PBE0-D3(BJ) predicts that gaseous HfEt(OMe)3 has a total dipole moment of 1.77 D, a highest occupied molecular orbital (HOMO) energy of -6.57 eV, a calculated E_gap (HOMO-LUMO) of 6.24 eV, a zero-point correction of 492.3 kJ/mol, a standard entropy S° at 298 K of 548 J/(mol K) and a harmonic frequency of the mode with the highest IR intensity of 1224 1/cm.

scalar-relativistic r²SCAN gives the Na–Tl pair (neutral atoms, isolated) (lowest electronic state found, positive when Tl carries the partial positive charge) a dipole moment at R = 1.2 Å of -4.01 D, a dipole moment at R = 1.3 Å of -4.02 D, a dipole moment at R = 1.4 Å of -4.07 D, a dipole moment at R = 1.5 Å of -4.14 D, a dipole moment at R = 1.6 Å of -4.23 D and a dipole moment at R = 1.8 Å of -4.45 D.

PBE0-D3(BJ) predicts that gaseous GaMe2(OMe) has a total dipole moment of 1.65 D, a highest occupied molecular orbital (HOMO) energy of -7.46 eV, a calculated E_gap (HOMO-LUMO) of 7.05 eV, a zero-point correction of 297.1 kJ/mol, a standard entropy S° at 298 K of 392 J/(mol K) and a harmonic frequency of the mode with the highest IR intensity of 1135 1/cm.

PBE0-D3(BJ) predicts that gaseous CuF has a total dipole moment of 4.99 D, a highest occupied molecular orbital (HOMO) energy of -7.45 eV, a calculated E_gap (HOMO-LUMO) of 4.41 eV, a zero-point correction of 3.7 kJ/mol, a standard entropy S° at 298 K of 226 J/(mol K) and a harmonic frequency of the mode with the highest IR intensity of 619 1/cm.

scalar-relativistic r²SCAN predicts that the Si–Ba pair (neutral atoms, isolated) (lowest electronic state found, positive when Ba carries the partial positive charge) has a dipole moment at R = 0.6 Å of 2.56 D, a dipole moment at R = 0.7 Å of 3.13 D, a dipole moment at R = 0.8 Å of 4.65 D, a dipole moment at R = 0.9 Å of 5.30 D, a dipole moment at R = 1 Å of 4.99 D and a dipole moment at R = 1.1 Å of 3.62 D.

scalar-relativistic r²SCAN gives the Co–Y pair (neutral atoms, isolated) (lowest electronic state found, positive when Y carries the partial positive charge) a dipole moment at R = 0.25 Å of 7.15 D, a dipole moment at R = 0.3 Å of 4.46 D, a dipole moment at R = 0.35 Å of 4.19 D, a dipole moment at R = 0.4 Å of 3.11 D, a dipole moment at R = 0.45 Å of 1.74 D and a dipole moment at R = 0.5 Å of 0.95 D.

PBE0-D3(BJ) predicts that gaseous MgF has a total dipole moment of 3.24 D, a highest occupied molecular orbital (HOMO) energy of -5.75 eV, a calculated E_gap (HOMO-LUMO) of 3.11 eV, a zero-point correction of 4.2 kJ/mol, a standard entropy S° at 298 K of 221 J/(mol K) and a harmonic frequency of the mode with the highest IR intensity of 695 1/cm.

PBE0-D3(BJ) gives gaseous PCl2(NiPr2) a total dipole moment of 3.71 D, a highest occupied molecular orbital (HOMO) energy of -7.17 eV, a calculated E_gap (HOMO-LUMO) of 6.42 eV, a zero-point correction of 524.0 kJ/mol, a standard entropy S° at 298 K of 475 J/(mol K) and a harmonic frequency of the mode with the highest IR intensity of 536 1/cm.

PBE0-D3(BJ) gives gaseous AlH(CH3)Cl a permanent electric dipole moment of 1.88 D, a highest occupied molecular orbital energy of -8.23 eV, a calculated ΔE_HOMO-LUMO of 7.02 eV, a vibrational zero-point energy of 114.1 kJ/mol and a standard entropy S° at 298 K of 312 J/(mol K).

ωB97M-V without VV10//ωB97X-D3(BJ) predicts that gaseous SnMe3Cl (name: chlorotrimethyltin) has a total dipole moment of 3.31 D.

PBE0-D3(BJ) predicts that gaseous GaMeCl2 has a total dipole moment of 2.87 D, a highest occupied molecular orbital (HOMO) energy of -8.81 eV, a calculated E_gap (HOMO-LUMO) of 7.60 eV, a zero-point correction of 101.0 kJ/mol, a standard entropy S° at 298 K of 350 J/(mol K) and a harmonic frequency of the mode with the highest IR intensity of 429 1/cm.

scalar-relativistic r²SCAN gives an isolated pair of neutral Ni and Pd atoms (lowest electronic state found, positive if the Pd end is positive) a dipole moment at R = 1.3 Å of 1.43 D, a dipole moment at R = 1.4 Å of 1.09 D, a dipole moment at R = 1.5 Å of 0.45 D, a dipole moment at R = 1.6 Å of 0.46 D, a dipole moment at R = 1.8 Å of 0.37 D and a dipole moment at R = 2 Å of 0.27 D.

scalar-relativistic r²SCAN gives the In–Hg pair (neutral atoms, isolated) (lowest electronic state found, positive when Hg carries the partial positive charge) a dipole moment at R = 0.9 Å of -0.25 D, a dipole moment at R = 1 Å of 0.11 D, a dipole moment at R = 1.1 Å of 0.45 D, a dipole moment at R = 1.2 Å of -0.60 D, a dipole moment at R = 1.3 Å of -0.49 D and a dipole moment at R = 1.4 Å of -0.43 D.

PBE0-D3(BJ) gives gaseous Ge(C5Me5)2 a total dipole moment of 0.30 D, a highest occupied molecular orbital (HOMO) energy of -5.31 eV, a calculated E_gap (HOMO-LUMO) of 4.99 eV, a zero-point correction of 1160.4 kJ/mol, a standard entropy S° at 298 K of 725 J/(mol K) and a harmonic frequency of the mode with the highest IR intensity of 3034 1/cm.

ωB97X-D3(BJ) gives gaseous Ir(NH2NH)(cod) (cod: 1,5-cyclooctadiene) a permanent dipole moment of 2.69 D.

scalar-relativistic r²SCAN gives the N–Co pair (neutral atoms, isolated) (lowest electronic state found, positive when Co carries the partial positive charge) a dipole moment at R = 0.125 Å of -1.62 D, a dipole moment at R = 0.15 Å of -1.02 D, a dipole moment at R = 0.2 Å of -0.27 D, a dipole moment at R = 0.25 Å of -0.32 D, a dipole moment at R = 0.3 Å of -0.71 D and a dipole moment at R = 0.35 Å of -1.24 D.

scalar-relativistic r²SCAN gives the Li–Ag pair (neutral atoms, isolated) (lowest electronic state found, positive when Ag carries the partial positive charge) a dipole moment at R = 0.1 Å of -0.03 D, a dipole moment at R = 0.125 Å of -0.03 D, a dipole moment at R = 0.15 Å of -0.04 D, a dipole moment at R = 0.2 Å of -0.01 D, a dipole moment at R = 0.25 Å of -1.54 D and a dipole moment at R = 0.3 Å of -1.68 D.

PBE0-D3(BJ) gives gaseous SnHI3 a total dipole moment of 1.00 D, a highest occupied molecular orbital (HOMO) energy of -7.81 eV, a calculated E_gap (HOMO-LUMO) of 4.90 eV, a zero-point correction of 22.8 kJ/mol, a standard entropy S° at 298 K of 393 J/(mol K) and a harmonic frequency of the mode with the highest IR intensity of 537 1/cm.

PBE0-D3(BJ) predicts that gaseous MoBr5 has a total dipole moment of 1.70 D, a highest occupied molecular orbital (HOMO) energy of -7.49 eV, a calculated E_gap (HOMO-LUMO) of 2.50 eV, a zero-point correction of 12.1 kJ/mol, a standard entropy S° at 298 K of 459 J/(mol K) and a harmonic frequency of the mode with the highest IR intensity of 298 1/cm.

scalar-relativistic r²SCAN gives an isolated pair of neutral Cl and Os atoms (lowest electronic state found, positive if the Os end is positive) a dipole moment at R = 0.7 Å of 0.16 D, a dipole moment at R = 0.8 Å of 2.10 D, a dipole moment at R = 0.9 Å of -1.37 D, a dipole moment at R = 1 Å of -0.32 D, a dipole moment at R = 1.1 Å of -0.53 D and a dipole moment at R = 1.2 Å of 0.04 D.

scalar-relativistic r²SCAN predicts that the Cu–Sn pair (neutral atoms, isolated) (lowest electronic state found, positive when Sn carries the partial positive charge) has a dipole moment at R = 1.3 Å of 0.31 D, a dipole moment at R = 1.4 Å of 0.05 D, a dipole moment at R = 1.5 Å of -0.25 D, a dipole moment at R = 1.6 Å of -0.33 D, a dipole moment at R = 1.8 Å of -0.65 D and a dipole moment at R = 2 Å of -0.77 D.

ωB97M-V without VV10//ωB97X-D3(BJ) gives gaseous FeBr2(CO)2 (name: dibromodicarbonyliron) a total dipole moment of 3.93 D.

PBE0-D3(BJ) gives gaseous [V(NH2)4]2 (remark: a ground state's spin is unsure) a total dipole moment of 0.04 D, a highest occupied molecular orbital (HOMO) energy of -6.11 eV, a calculated E_gap (HOMO-LUMO) of 4.72 eV, a zero-point correction of 547.9 kJ/mol, a standard entropy S° at 298 K of 531 J/(mol K) and a harmonic frequency of the mode with the highest IR intensity of 755 1/cm.

PBE0-D3(BJ) predicts that gaseous SiMe4 has a total dipole moment of 0.00 D, a highest occupied molecular orbital (HOMO) energy of -8.31 eV, a calculated E_gap (HOMO-LUMO) of 8.05 eV, a zero-point correction of 386.2 kJ/mol, a standard entropy S° at 298 K of 356 J/(mol K) and a harmonic frequency of the mode with the highest IR intensity of 878 1/cm.